First-principles data

When the gas-phase reaction AlCpI2 → AlCpI + I is calculated with optB88-vdW//PBE0-D3(BJ) (remark: not checked against measurements), the molar enthalpy of reaction at 298 K is 287.0 kJ mol⁻¹.
When the gas-phase reaction MoO2(acac)2 → MoO2(acac) + acac (acac: acetylacetonate) is calculated with PBE0-D3(BJ) (remark: not checked against measurements), the molar enthalpy of reaction at 298 K is 296.6 kJ mol⁻¹ and the ΔS_rxn (298 K, 1 bar) is 220 J/(mol K).
We ran RPBE//PBE0-D3(BJ) on the gas-phase reaction Al(N(CH3)2)(C2H5)2 → Al(N(CH3)2)(C2H5) + C2H5 (remark: not checked against measurements) and found that its molar enthalpy of reaction at 298 K is 268.1 kJ mol⁻¹.
We ran r²SCAN-D4//PBE0-D3(BJ) on the gas-phase reaction SnH3(OEt) → SnH4 + MeCHO (remark: not checked against measurements) and found that its reaction enthalpy change, ΔH_rxn (298 K) is 77.4 kJ mol⁻¹.
When the gas-phase protolysis Ru(C2H5)Cp(CO)2 + HCl → RuCpCl(CO)2 + C2H6 is calculated with r²SCAN-D4//ωB97X-D3(BJ) (remark: the same calculation in ωB97M-V missed its lab check on transition metals' reaction enthalpies), the enthalpy change from reactants to products at 298 K is -89.5 kJ mol⁻¹.
We ran PW6B95-D3(BJ)//ωB97X-D3(BJ) on the gas-phase reaction Ru(dmpd)2 + Si(NH2)4 → Ru(NHSi(NH2)3)(dmpd) + Hdmpd (second reactant: a molecular model of an amino group; surface modeled: silicon nitride; Hdmpd: 2,4-dimethyl-1,3-pentadiene, dmpd: 2,4-dimethylpentadienyl) (remark: not checked against measurements; the new group bends back onto the metal, which a surface may not allow) and found that its enthalpy change from reactants to products at 298 K is 87.5 kJ mol⁻¹.
When the gas-phase abstraction Rh(acac)(cod) + OH → Rh(CH3C(O)CHC(CH2)O)(cod) + H2O (acac: acetylacetonate, cod: 1,5-cyclooctadiene) is calculated with PW6B95-D3(BJ)//ωB97X-D3(BJ) (remark: the same calculation in ωB97M-V missed its lab check on transition metals' reaction enthalpies), the enthalpy change from reactants to products at 298 K is -99.1 kJ mol⁻¹.
When the gas-phase reaction MoOBr2 → MoOBr + Br is calculated with CCSD(T)//PBE0-D3(BJ) (remark: not checked against measurements), the molar enthalpy of reaction at 298 K is 363.8 kJ mol⁻¹.
When the gas-phase ligand exchange AlCl3 + AlH(CH3)2 → AlHCl2 + Al(CH3)2Cl is calculated with r²SCAN-D4//ωB97X-D3(BJ) (remark: not checked against measurements), the enthalpy change from reactants to products at 298 K is -26.9 kJ mol⁻¹.
We ran ωB97M-V//ωB97X-D3(BJ) on gas-phase silyl group transfer between Pt(CH2CHCH2)2 and Si2H6 producing Pt(CH2CHCH2)(SiH3) and SiH3CH2CHCH2 (remark: not checked against measurements) and found that its enthalpy change from reactants to products at 298 K is 53.1 kJ mol⁻¹, its ΔG of reaction at 100 °C and 1 bar is 29.8 kJ mol⁻¹, its ΔG of reaction at 200 °C and 1 bar is 24.6 kJ mol⁻¹, its ΔG of reaction at 300 °C and 1 bar is 19.7 kJ mol⁻¹ and its ΔG of reaction at 400 °C and 1 bar is 14.9 kJ mol⁻¹.
We ran r²SCAN-D4//ωB97X-D3(BJ) on gas-phase silyl group transfer between NiCl2 and Si2H6 producing Ni(SiH3)Cl and SiH3Cl (remark: not checked against measurements) and found that its enthalpy change from reactants to products at 298 K is 40.8 kJ mol⁻¹.
We ran r²SCAN-D4//PBE0-D3(BJ) on the gas-phase reaction W(OtBu)6 + H2O → W(OH)(OtBu)5 + tBuOH (remark: not checked against measurements) and found that its reaction enthalpy change, ΔH_rxn (298 K) is -5.3 kJ mol⁻¹.
We ran optB88-vdW//PBE0-D3(BJ) on the gas-phase reaction Cu(hfac)(vtms) → Cu(hfac) + vtms (hfac: hexafluoroacetylacetonate, vtms: vinyltrimethylsilane, SiC5H12) (remark: not checked against measurements) and found that its molar enthalpy of reaction at 298 K is 190.5 kJ mol⁻¹.
We ran ωB97M(2)//PBE0-D3(BJ) on the gas-phase reaction Zr(NMe2)3(OtBu) → Zr(NMe2)3(OH) + Me2C=CH2 (remark: not checked against measurements) and found that its reaction enthalpy change, ΔH_rxn (298 K) is 77.7 kJ mol⁻¹.
We ran CCSD(T)//PBE0-D3(BJ) on the gas-phase reaction PH2(OH) → PH + H2O (remark: not checked against measurements) and found that its reaction enthalpy change, ΔH_rxn (298 K) is 191.8 kJ mol⁻¹.
When the gas-phase reaction CH2CHNH2 → C2H2 + NH3 is calculated with RPBE//PBE0-D3(BJ) (remark: not checked against measurements), the molar enthalpy of reaction at 298 K is 133.2 kJ mol⁻¹.
We ran r²SCAN-D4//PBE0-D3(BJ) on the gas-phase reaction Al(C2H5)2(EtCp) → Al(C2H5)2 + EtCp (remark: not checked against measurements) and found that its molar enthalpy of reaction at 298 K is 312.6 kJ mol⁻¹.
When the gas-phase reaction SiH3Cl → SiH2Cl + H is calculated with CCSD(T)//PBE0-D3(BJ) (remark: not checked against measurements), the molar enthalpy of reaction at 298 K is 384.9 kJ mol⁻¹.
When the gas-phase reaction Ga(NEt2)3 → Ga(NHEt)(NEt2)2 + C2H4 is calculated with ωB97M(2)//PBE0-D3(BJ) (remark: not checked against measurements), the reaction enthalpy change, ΔH_rxn (298 K) is 77.2 kJ mol⁻¹.
We ran CCSD(T)//ωB97X-D3(BJ) on the gas-phase ligand exchange Cu(Me-amd) + SiH3N(CH3)2 → Cu(N(CH3)2) + SiH3N(C(CH3)(NCH3))(CH3) (Me-amd: N,N'-dimethylacetamidinate) (remark: not checked against measurements) and found that its enthalpy change from reactants to products at 298 K is 76.8 kJ mol⁻¹.
When the abstraction BCl3(g) + CH3(g) → BCl2(g) + CH3Cl(g) is calculated with r²SCAN-D4//ωB97X-D3(BJ), the enthalpy change from reactants to products at 298 K is 146.8 kJ mol⁻¹.
We ran RPBE//PBE0-D3(BJ) on the gas-phase reaction cyclo[C(CH2CH3)(SiI3)CHCHCHCH] → EtCp + SiI3 (remark: not checked against measurements) and found that its molar enthalpy of reaction at 298 K is 167.2 kJ mol⁻¹.
When the bimolecular gas-phase insertion step SiF2 + AlCl3 → Al(SiClF2)Cl2 is calculated with PBE0-D3(BJ)//ωB97X-D3(BJ), the enthalpy change from reactants to products at 298 K is -97.0 kJ mol⁻¹.
We ran CCSD(T)//PBE0-D3(BJ) on the gas-phase reaction Zn(vinyl)Cl → ZnHCl + C2H2 (remark: not checked against measurements) and found that its reaction enthalpy change, ΔH_rxn (298 K) is 163.2 kJ mol⁻¹.
We ran PBE0-D3(BJ) on the gas-phase reaction BH2(OtBu) → BH + tBuOH (remark: not checked against measurements) and found that its reaction enthalpy change, ΔH_rxn (298 K) is 510.7 kJ mol⁻¹ and its ΔS_rxn at 298 K and 1 bar is 148 J/(mol K).
We ran rev-vdW-DF2//PBE0-D3(BJ) on the gas-phase reaction Al(C2H5)2I → Al(C2H5) + CH3CH2I (remark: not checked against measurements) and found that its molar enthalpy of reaction at 298 K is 277.4 kJ mol⁻¹.
We ran ωB97M(2)//PBE0-D3(BJ) on the gas-phase reaction Rh(hfac)(cod) + H2 → RhH(cod) + Hhfac (cod: 1,5-cyclooctadiene, hfac: hexafluoroacetylacetonato) (remark: not checked against measurements) and found that its reaction enthalpy change, ΔH_rxn (298 K) is 217.7 kJ mol⁻¹.
When the gas-phase reaction GeCl4 + HF → GeFCl3 + HCl is calculated with PBE0-D3(BJ), the reaction enthalpy change, ΔH_rxn (298 K) is 11.2 kJ mol⁻¹ and the ΔS_rxn at 298 K and 1 bar is 14 J/(mol K).
We ran CCSD(T)//PBE0-D3(BJ) on the gas-phase reaction MoOBr → MoO + Br (remark: not checked against measurements) and found that its molar enthalpy of reaction at 298 K is 405.6 kJ mol⁻¹.
When the gas-phase reaction SiH3OCH(CH2N(CH3)2)(CH3) → SiH3OCH(CH2NCH3)(CH3) + CH3 is calculated with CCSD(T)//PBE0-D3(BJ) (remark: not checked against measurements), the molar enthalpy of reaction at 298 K is 329.3 kJ mol⁻¹.
When the gas-phase reaction Ta(NEt)(OiPr)3 → Ta(NEt)H(OiPr)2 + Me2CO is calculated with r²SCAN-D4//PBE0-D3(BJ) (remark: not checked against measurements), the reaction enthalpy change, ΔH_rxn (298 K) is 201.0 kJ mol⁻¹.
We ran CCSD(T)//PBE0-D3(BJ) on the gas-phase reaction Zn(acac)2 + H2O → Zn(OH)(acac) + Hacac (acac: acetylacetonato) (remark: not checked against measurements) and found that its reaction enthalpy change, ΔH_rxn (298 K) is 106.4 kJ mol⁻¹.